Calculated properties

| crystal | space group | system | theory | remark | principal ²⁷Al hyperfine value (smallest in size) [MHz] | principal ²⁷Al hyperfine value (middle in size) [MHz] | principal ²⁷Al hyperfine value (largest in size) [MHz] |
|---|---|---|---|---|---|---|---|
| wurtzite AlN | P63mc | Ti on Al's site next to interstitial H, charge +1, spin 1/2, about Cs symmetry, nucleus: Al with 4 N at 1.86 to 1.98 Å and 1 H at 2.08 Å, 3.07 Å from the atom with the most spin | hybrid DFT (HSE06) | this charge is never the stable one; the isotropic part lacks core polarization | 6.86 | 7.57 | 8.69 |
| alpha-aluminum(III) oxide | No. 167 | defect pair of Al-site C and O-site C (C_Al–C_O), charge 0, spin 1/2, about C1 symmetry, nucleus: Al with 5 O at 1.83 to 1.98 Å and 1 C at 2.23 Å, 2.23 Å from the atom with the most spin | hybrid DFT (HSE06) | the isotropic part lacks core polarization | 15.2 | 15.3 | 29.5 |